Compound; Method; Remark; z(Co) − z(top atoms of clean surface) [Å]; off-centre displacement of the cobalt atom [Å]; Minimum Co–Ir interatomic distance [Å]; net Bader charge of Co [e]; Largest shift in a host atom's position [Å]
substitutional Co at a site 1.8 Å below the Ir(100) surface; rev-vdW-DF2; the real surface reconstructs, unlike this one; -1.87; 0.04; 2.61; 0.43; 0.07